DFT results

[PBEsol] manganese zinc gallium oxide (MnZnGa4O8) (F-43m), +2% biaxial strain in the (111) plane: electron effective mass m* = 0.20 m_0
[SCAN+rVV10] GaSCl (Amm2), +0.75% biaxial strain in the (001) plane: electron effective mass m* = 0.31 m_0
[rVV10] Mn2GeI6 (C2/m): electron effective mass m* = 1.40 m_0
[rev-vdW-DF2] Zr4O4TeS3 (I4mm) (remark: doubtful): electron effective mass m* = 0.42 m_0
[r²SCAN+D3(BJ)] C3H5N9 (P-1), at 3 GPa: electron effective mass m* = 1.77 m_0
[HSE06] K4Cu2AsSb (Amm2), -1% uniaxial strain along [100]: electron effective mass m* = 0.29 m_0
[TASK] yttrium nickel tantalum oxide (YNi2TaO6) (R3) (remark: doubtful): electron effective mass m* = 3.82 m_0
[PBEsol+D3(BJ)] Pb3Be3S2Se4 (Cm), -1.5% uniaxial strain along [010] (remark: doubtful): electron effective mass m* = 0.59 m_0
[PBEsol] RaAgSCl (P4/nmm): electron effective mass m* = 0.23 m_0
[PBEsol] Cu2CdSiS3Te (Cm): electron effective mass m* = 0.15 m_0
[PBEsol+D3] bismuthyl fluoride (BiOF) (R-3m), +1.5% shear strain between [1-100] and [0001] (remark: doubtful): electron effective mass m* = 0.57 m_0
[PBEsol] delafossite LaCuO2 (R-3m), +3% biaxial strain in the (11-20) plane, other dimensions held: electron effective mass m* = 0.84 m_0
[r²SCAN+D3(BJ)] TeI4 (I41/amd), +2.25% uniaxial strain along [001], other dimensions held: electron effective mass m* = 1.17 m_0
[PBEsol+D3] C4H5IN2O (P-1): electron effective mass m* = 1.32 m_0
[LDA] MoW3Se7Te (P3m1): electron effective mass m* = 0.59 m_0
[r²SCAN+D4] C13H12N2O2 (P-1), +2.4% biaxial strain in the (001) plane, other dimensions held: electron effective mass m* = 8.75 m_0
[HSE06+D3(BJ)] lutetium oxide bromide (LuOBr) (Pmmn), on the lattice of ScOBr: electron effective mass m* = 0.78 m_0
[WC] ordered Zr0.25Ti0.75O2 (Pm), +2.4% uniaxial strain along [010] (remark: doubtful): electron effective mass m* = 3.53 m_0
[PBEsol] Cs2AuBi (Cmcm): electron effective mass m* = 0.21 m_0
[r2SCAN] orthorhombic inverse perovskite Sr3SiO, -2.4% biaxial strain in the (001) plane: electron effective mass m* = 0.17 m_0
[PBEsol] trilithium vanadate (Li3VO4) (P2/c): electron effective mass m* = 3.27 m_0
[LDA] Pb4H6Cl10Si4 (P-1), at 3 GPa: electron effective mass m* = 0.62 m_0
[MS-PBEl] potassium zinc tin selenide (K2ZnSnSe4) (I-42m) (remark: doubtful): electron effective mass m* = 0.33 m_0
[optPBE-vdW] beryllium zinc telluride (BeZnTe2) (Pm) (remark: doubtful): electron effective mass m* = 0.41 m_0
[MS2] ordered Al0.75Ga0.25O (C2), -1% biaxial strain in the (001) plane (remark: doubtful): electron effective mass m* = 0.90 m_0
[PBEsol] K2SrTa2O7 (I4/mmm), -3% uniaxial strain along [110], other dimensions held: electron effective mass m* = 0.42 m_0
[rVV10] MnC18N5H16O4 (P-1), +4.5% uniaxial strain along [001] (remark: doubtful): electron effective mass m* = 3.12 m_0
[r2SCAN] CaPbC2O6 (R-3) (remark: doubtful): electron effective mass m* = 1.24 m_0
[LDA] Sr5N2Se2 (C2/m), at 2 GPa: electron effective mass m* = 0.22 m_0
[PBEsol] yttrium gallium aluminum nitride (Y2GaAlN4) (C2/m), -1% uniaxial strain along [010]: electron effective mass m* = 0.35 m_0
[r²SCAN+D3(BJ)] Si4GeSSe9 (Cm): electron effective mass m* = 0.64 m_0
[HSE06] SbPbF7 (P-1), at 1 GPa: electron effective mass m* = 1.02 m_0